First-principles data

amorphous In-Zn oxide (In:Zn = 1:2), O atom (bonded to 1 In and 3 Zn; 2.62 Å from the defect) at an O vacancy (charge 0; the missing O was bonded to 1 In and 3 Zn; nearest metals Zn at 1.5 Å, Zn at 1.7 Å, Zn at 1.8 Å, In at 2.8 Å and In at 2.9 Å)
functional: r²SCAN
remark: not checked against measurements; a learned potential made the glass; with the core hole its sign may differ
initial-state O 1s core-level binding energy shift relative to the O average in the defect-free film: 0.19 eV
ΔEB(O 1s, initial state) with respect to the same site in the defect-free cell: 0.09 eV

non-crystalline In–Ga–Zn oxide with [In]:[Ga]:[Zn] = 3:2:1, O atom (neighbours Ga at 1.91 Å (which has 5 O), In at 2.06 Å (6 O), In at 2.18 Å (6 O), In at 2.32 Å (6 O); 2.36 Å from the defect) at an O vacancy (charge +2; the missing O was bonded to 3 In and 1 Zn; nearest metals In at 2.3 Å, In at 2.3 Å, Zn at 2.5 Å, In at 2.5 Å and Ga at 3.4 Å)
functional: r²SCAN
remark: not checked against measurements; a learned potential made the glass; includes a lasting rearrangement of the glass; without the cell's charged background, about 0.2 eV higher per unit of positive charge; with the core hole its sign may differ
initial-state O 1s core-level binding energy shift relative to the O average in the defect-free film: 0.08 eV
ΔEB(O 1s, initial state) with respect to the same site in the defect-free cell: 0.35 eV

amorphous In-Ga-O with In:Ga = 1:2, O atom (neighbours Ga at 1.87 Å (which has 4 O), Ga at 1.88 Å (4 O), Ga at 1.91 Å (4 O)), defect-free, melt-quenched sample 5
functional: r²SCAN
remark: not checked against measurements; a learned potential made the glass
initial-state O 1s core-level binding energy shift relative to the O average in the defect-free film: 0.37 eV

amorphous In-Ga-O with In:Ga = 2:1, O atom (bonded to 2 In and 1 Ga; 3.42 Å from the defect) at interstitial H (charge -1; as a hydroxyl; nearest metals Ga at 2.4 Å, In at 2.5 Å, In at 2.7 Å, In at 2.9 Å and In at 3.0 Å)
functional: r²SCAN
remark: not checked against measurements; a learned potential made the glass; the structure isn't a minimum in HSE06; it may ionize in a larger cell; metals trap two of the electrons, and in HSE06 such forms are almost never as stable as charge +1; without the cell's charged background, about 0.2 eV higher per unit of positive charge; with the core hole its sign may differ
initial-state O 1s core-level binding energy shift relative to the O average in the defect-free film: -0.51 eV
ΔEB(O 1s, initial state) with respect to the same site in the defect-free cell: 0.15 eV

amorphous In-Ga-Zn oxide (In:Ga:Zn = 1:4:1), O atom (bonded to 3 Ga; 2.47 Å from the defect) at interstitial H (charge -1; as H on metal; nearest metals Ga at 1.6 Å, Zn at 1.8 Å, Ga at 2.8 Å, Ga at 2.9 Å and Ga at 3.0 Å)
functional: r²SCAN
remark: not checked against measurements; a learned potential made the glass; usually not the lowest form at this charge; without the cell's charged background, about 0.2 eV higher per unit of positive charge; with the core hole its sign may differ
initial-state O 1s core-level binding energy shift relative to the O average in the defect-free film: -0.17 eV
ΔEB(O 1s, initial state) with respect to the same site in the defect-free cell: -0.06 eV

amorphous In-Ga-Zn oxide (In:Ga:Zn = 1:2:1), O atom (bonded to 3 Ga and 1 Zn; 3.45 Å from the defect) at an O vacancy with one H 2.4 Å away (charge -1; as H on metal; the missing O was bonded to 3 Ga; the metals nearest to the vacant site are Ga at 1.4 Å, Zn at 2.0 Å, Ga at 2.3 Å, Zn at 3.0 Å and Ga at 3.2 Å)
functional: r²SCAN
remark: not checked against measurements; a learned potential made the glass; metals trap two of the electrons, and in HSE06 such forms are almost never as stable as charge +1; without the cell's charged background, about 0.2 eV higher per unit of positive charge; with the core hole its sign may differ
initial-state O 1s core-level binding energy shift relative to the O average in the defect-free film: -0.12 eV
ΔEB(O 1s, initial state) with respect to the same site in the defect-free cell: -0.07 eV

non-crystalline In–Ga–Zn oxide with [In]:[Ga]:[Zn] = 3:1:1, O atom (bonded to 3 In and 1 Ga; 2.49 Å from the defect) at an O vacancy holding two H (charge 0; as two H on metals; the missing O was bonded to 3 In and 1 Zn; nearest metals In at 2.1 Å, In at 2.1 Å, Zn at 2.3 Å, In at 2.5 Å and Zn at 2.9 Å)
functional: r²SCAN
remark: not checked against measurements; a learned potential made the glass; with the core hole its sign may differ
initial-state O 1s core-level binding energy shift relative to the O average in the defect-free film: 0.18 eV
ΔEB(O 1s, initial state) with respect to the same site in the defect-free cell: -0.13 eV

non-crystalline In–Ga–Zn oxide with [In]:[Ga]:[Zn] = 1:1:2, O atom (bonded to 1 In, 1 Ga and 2 Zn; 2.68 Å from the defect) at an O vacancy holding two H (charge 0; as two H on metals; the missing O was bonded to 2 In and 2 Zn; nearest metals Zn at 1.8 Å, In at 2.2 Å, In at 2.4 Å, Zn at 2.6 Å and Ga at 3.3 Å)
functional: r²SCAN
remark: not checked against measurements; a learned potential made the glass; with the core hole its sign may differ
initial-state O 1s core-level binding energy shift relative to the O average in the defect-free film: 0.10 eV
ΔEB(O 1s, initial state) with respect to the same site in the defect-free cell: -0.37 eV

non-crystalline InGaZnO4, O atom (bonded to 1 In, 1 Ga and 2 Zn; 2.74 Å from the defect) at interstitial H (charge -1; as H on metal; nearest metals Ga at 1.7 Å, Zn at 1.7 Å, Zn at 2.7 Å, Ga at 3.3 Å and Ga at 3.3 Å)
functional: r²SCAN
remark: not checked against measurements; a learned potential made the glass; usually not the lowest form at this charge; includes a lasting rearrangement of the glass; without the cell's charged background, about 0.2 eV higher per unit of positive charge; with the core hole its sign may differ
initial-state O 1s core-level binding energy shift relative to the O average in the defect-free film: 0.47 eV
ΔEB(O 1s, initial state) with respect to the same site in the defect-free cell: -0.08 eV

amorphous Ga-Zn-O with Ga:Zn = 1:5, O atom (bonded to 1 Ga and 2 Zn; to 1 Ga and 3 Zn without the defect; 3.72 Å from the defect) at interstitial H (charge +1; as a hydroxyl; nearest metals Zn at 2.3 Å, Zn at 2.3 Å, Zn at 2.4 Å, Zn at 2.6 Å and Zn at 2.9 Å)
functional: r²SCAN
remark: not checked against measurements; a learned potential made the glass; without the cell's charged background, about 0.2 eV higher per unit of positive charge; with the core hole its sign may differ
initial-state O 1s core-level binding energy shift relative to the O average in the defect-free film: -0.22 eV
ΔEB(O 1s, initial state) with respect to the same site in the defect-free cell: -0.09 eV

amorphous Ga-Zn-O with Ga:Zn = 5:1, O atom (bonded to 2 Ga and 1 Zn; 3.31 Å from the defect) at an O vacancy (charge 0; the missing O was bonded to 3 Ga; nearest metals Ga at 1.5 Å, Ga at 1.5 Å, Ga at 2.4 Å, Ga at 2.9 Å and Ga at 3.3 Å)
functional: r²SCAN
remark: not checked against measurements; a learned potential made the glass; with the core hole its sign may differ
initial-state O 1s core-level binding energy shift relative to the O average in the defect-free film: -0.50 eV
ΔEB(O 1s, initial state) with respect to the same site in the defect-free cell: 0.05 eV

non-crystalline In2O3, O atom (bonded to 4 In; 3.25 Å from the defect) at two interstitial H from a split H2 (charge 0; as one H on metal and a hydroxyl; the metals nearest to either H are In at 1.9 Å, In at 2.1 Å, In at 2.6 Å, In at 2.6 Å and In at 3.1 Å)
functional: r²SCAN
remark: not checked against measurements; a learned potential made the glass; includes a lasting rearrangement of the glass; with the core hole its sign may differ
initial-state O 1s core-level binding energy shift relative to the O average in the defect-free film: 0.16 eV
ΔEB(O 1s, initial state) with respect to the same site in the defect-free cell: -0.12 eV